Calculated properties

AuCu2InSn4 (space group P-3m1), (11-20) surface, 10.8 Å film by r2SCAN meta-GGA => electronic DOS in a window of about ±0.2 eV centered on the Fermi energy 0.404 states/eV per atom
GeMoPt2Si2, (010) slab, ~9 Å thick, indexed on the ordered crystal's axes, outermost Si replaced by V by DFT (PBEsol) => electronic DOS in a window of about ±0.2 eV centered on the Fermi energy 0.726 states/eV per atom
(1 1 0)-oriented AuIn2Pd surface (space group Fm-3m), film 9.4 angstroms in thickness by rev-vdW-DF2 (remark: doubtful) => electronic DOS in a window of about ±0.2 eV centered on the Fermi energy 0.427 states/eV per atom
(0 0 1)-oriented Co4Ge4Sn2Y surface (space group I-42m), film 8.3 angstroms in thickness by r2SCAN meta-GGA => electronic DOS in a window of about ±0.2 eV centered on the Fermi energy 0.570 states/eV per atom
(0 0 1)-oriented BiMg6Sn5 surface (space group Immm), film 21.7 angstroms in thickness by HSE06 hybrid DFT => electronic DOS in a window of about ±0.2 eV centered on the Fermi energy 0.428 states/eV per atom
FeSi (space group Pm-3m) by WC => electronic DOS in a window of about ±0.2 eV centered on the Fermi energy 0.341 states/eV per atom, avg. Fermi velocity v_F 1.783 10⁵ m/s
(11-20)-oriented Hf3P4Ti surface (space group P3m1), film 3.6 angstroms in thickness by HSE06 hybrid DFT => electronic DOS in a window of about ±0.2 eV centered on the Fermi energy 0.327 states/eV per atom
(1 0 0)-oriented Ba2Cu4Zn5 surface (space group C2/m), film 5.1 angstroms in thickness by rev-vdW-DF2 => electronic DOS in a window of about ±0.2 eV centered on the Fermi energy 0.600 states/eV per atom